Computed values

Calculations on orthorhombic TiSiGe [Fdd2, orthorhombic] (+1% uniaxial strain along [100]) with MACE-MPA-0 (machine-learned potential) yield a strain energy of 1.016 meV atom⁻¹ and a σ (uniaxial, tension positive) of 2.146 GPa.
Calculations on tetragonal Y<sub>2</sub>Li<sub>2</sub>In [P4/mbm, tetragonal] with DFT (PBEsol) (remark: doubtful) yield a density of states N(E) averaged over approximately E<sub>F</sub> ± 0.2 eV of 1.048 states/eV per atom.
With r2SCAN meta-GGA, we obtain for In2PBi [I-42d] an E<sub>form</sub> of -0.2 eV/atom.
With DFT (PBEsol), we obtain for monoclinic Cr<sub>5</sub>NiTe<sub>8</sub> [P2/m, monoclinic] (-1.5% biaxial strain in the (001) plane) an average volume per atom of 22 Å3/atom.